Calculated properties

Task: estimate the PBEsol result for tetragonal (P42/nmc) ZrO2 with Ta on 6.25% of the cation sites and N on 3.12% of the anion sites (stress-free, one quasi-random Zr30Ta2O62N2 cell) (remark: not checked against measurements).
Answer: largest pseudocubic lattice parameter 5.186 Å